DFT results

BuSH adsorbed on Ru(0001), with a quarter layer of O in hcp hollows (2×2) (molecular adsorption, coverage 0.99 nm⁻²) was studied in r²SCAN+rVV10, where its net Bader charge on the adsorbate equals 0.14 e and its work function change on adsorption equals -1.10 eV.

a free-standing (101) slab of tetragonal (P42/nmc) HfO2 with 6 cation layers (indexed using lattice constants 3.6 × 3.6 × 5.2 Å, uncoated, 1 V_O and 2 Hf-site Y per lateral cell of 45 Å², dopants confined to the second cation plane from the top) was studied in PBEsol on r²SCAN+rVV10 geometries (remark: the same calculation in r2SCAN+rVV10 missed its lab check; the doped film is only metastable; the doped film is only metastable with the dopants in the middle), where its segregation energy from the film's middle (negative if favorable) equals -0.469 eV per Y.

a single Ag adatom on Si(100)-(2×1):H (1 H per Si dimer atom) was studied in transition-state theory on HSE06//r²SCAN+rVV10 with r²SCAN+rVV10's prefactor (remark: the same calculation in r2SCAN+rVV10 missed its lab check on barriers; it lies within the top layers, so is no ordinary adatom), where its rate per path of hopping in the second easiest direction (25 °C) equals 9000 s⁻¹, its rate per path of hopping in the second easiest direction (100 °C) equals 400000 s⁻¹, its rate per path of hopping in the second easiest direction (250 °C) equals 3.1e+07 s⁻¹ and its rate per path of hopping in the second easiest direction (400 °C) equals 3.4e+08 s⁻¹.

Within PBEsol ΔSCF on r²SCAN+rVV10 geometries, a C atom (bonded to 3 H and N; C-N 1.45 Å; one of 7 alike) of intact adsorbed Zr(NMe2)4 on amorphous Si3N4 slab terminated by NH2 (4.3 nm⁻²) and NH (4.3 nm⁻²) (surface coverage 0.86 nm⁻²) (remark: its lab check passed, but had no case like this; one small patch, and a learned potential made the glass; the surface is metastable, as it has a lower form; partly dissociated, with a bond stretched by over 18%; a bond of the surface opens) is found to have a core-level C 1s binding energy (from the vacuum level of the adsorbate-free surface, calibrated to one measured line) of 290.08 eV.

The reaction [C6H6N]* + TiCl4 → Cl* + [C6H6N]TiCl3 at a full inhibitor layer of aniline (bound by aniline + OH* → C6H6N* + H2O; 2.7 per nm²), less one molecule per cell, on OH-terminated amorphous TiO2 (4.1 OH nm⁻²) (simulation cell cross-section 1.46 nm²) was studied in r²SCAN+rVV10 (remark: not checked against measurements; one patch of a glass that a learned potential made), where its reaction energy (from the separated reactants to the separated products) equals 0.02 eV.

The O atom (of those within 4 Å) whose 1s level changes most at an O vacancy (charge 0) in low-density a-InGaZnO4 model with ρ = 5.53 g·cm⁻³ was studied in r²SCAN with a full core hole (remark: such values missed their lab check; a learned potential made the glass; some sites may ionize in a larger cell; some sites include a lasting rearrangement of the glass), where its centroid of the O K-edge absorption (over 528 to 548 eV, with 1 eV broadening, calibrated to ZnO's measured peak, mean over 16 sites) equals 538.61 eV, its centroid of the O K-edge absorption (over 528 to 548 eV, with 1 eV broadening, calibrated to ZnO's measured peak, lowest of 16 sites) equals 538.28 eV, its centroid of the O K-edge absorption (over 528 to 548 eV, with 1 eV broadening, calibrated to ZnO's measured peak, highest of 16 sites) equals 539.03 eV, its scatter (1σ) of the centroid of the O K-edge absorption (over 16 sites) equals 0.25 eV, its centroid of the O K-edge absorption (over 528 to 548 eV, with 1 eV broadening, calibrated to ZnO's measured peak, mean over the 3 sites where it's bonded to 2 Ga and 1 Zn) equals 538.73 eV and its centroid of the O K-edge absorption (over 528 to 548 eV, with 1 eV broadening, calibrated to ZnO's measured peak, mean over the 5 sites where it's bonded to 1 In, 1 Ga and 1 Zn) equals 538.67 eV.

Within RPBE//rev-vdW-DF2, CH3N(CH3)CH2CHNCH3 adsorbed on Ni/Si-terminated NiSi(111) (remark: the same calculation in rev-vdW-DF2 missed its lab check) is found to have an adsorption energy (negative if bound) of -1.02 eV and a formation energy (against CH4(g), NH3(g) and H2(g)) of 5.94 eV.

Within r²SCAN+rVV10, the reaction Si-O + HCl → Si-Cl + H-O of one molecule with one Si-O bond in Si32C16O48H32 supercell representing OSG (SiCOH) with one CH2 bridge per three oxygen bridges (attack at Si bearing 3 O and 1 C, leaving O attached to 2 Si with a bond angle of 148°, at one 1.63 Å bond selected for a low-energy product) (remark: the glass is a bond-switching model; rough, as the saddle's unstable mode wasn't resolved) is found to have a zero-point correction to the transition-state energy (relative to the free gas and the empty glass) of 0.12 eV.